DFT results

In4AlAs2Sb3 (Imm2) | r2SCAN | transverse speed of sound in a polycrystal: 2.228 km/s | elastic Debye temperature: 234.8 K
Mn2Ti2CSi2 (I4/mmm) | PBEsol | transverse speed of sound in a polycrystal: 4.491 km/s | elastic Debye temperature: 643.7 K
Mg2Pb2P3As (C2) | r2SCAN | transverse speed of sound in a polycrystal: 2.225 km/s | elastic Debye temperature: 246.3 K
Pu (I4/mmm, #139) | PBEsol | transverse speed of sound in a polycrystal: 1.173 km/s | elastic Debye temperature: 145.5 K [measured: Pu (alpha, P21/m): transverse speed of sound = 1.49 km/s (298 K); Pu (α, P21/m): Debye temperature = 171 K (0 K)]
Y2ScInN4 (Cmmm, #65) | r2SCAN | transverse speed of sound in a polycrystal: 4.428 km/s | elastic Debye temperature: 613.6 K
AuSn2Sb3 (Cm, #8), Cm order | PET-OMat-S (machine-learned potential) | transverse speed of sound in a polycrystal: 1.365 km/s | elastic Debye temperature: 139.8 K
Mg2Fe3Ga (R-3m) | r2SCAN | transverse speed of sound in a polycrystal: 3.110 km/s | elastic Debye temperature: 418.8 K
MgHgZn2Te4 (Aem2, #39) | PET-OMAD-S+D3(BJ) (machine-learned potential) | transverse speed of sound in a polycrystal: 1.601 km/s | elastic Debye temperature: 173.2 K
Mn7CuO8 (P4/mmm, #123) | r2SCAN (remark: not the ground state) | transverse speed of sound in a polycrystal: 2.929 km/s | elastic Debye temperature: 445.4 K
Al6SbAs5 (R3, #146) | PBEsol | transverse speed of sound in a polycrystal: 3.067 km/s | elastic Debye temperature: 353.1 K
AgCo4Ni3 (P3m1) | PBEsol | transverse speed of sound in a polycrystal: 2.987 km/s | elastic Debye temperature: 444.6 K
ZrTaCoSi2 (I-4m2, #119) | PBEsol | transverse speed of sound in a polycrystal: 2.530 km/s | elastic Debye temperature: 339.9 K
Mg4SSe2Te (C2, #5) | SevenNet-l3i5 (machine-learned potential) | transverse speed of sound in a polycrystal: 2.303 km/s | elastic Debye temperature: 254.4 K
InPS3Se (P1) | r2SCAN | transverse speed of sound in a polycrystal: 1.925 km/s | elastic Debye temperature: 215.2 K
InScN2 (P3m1) | SevenNet-0 (machine-learned potential) | transverse speed of sound in a polycrystal: 3.274 km/s | elastic Debye temperature: 450.4 K
TbPdAl5 (P4/mmm, #123) | HSE06 | transverse speed of sound in a polycrystal: 3.594 km/s | elastic Debye temperature: 449.8 K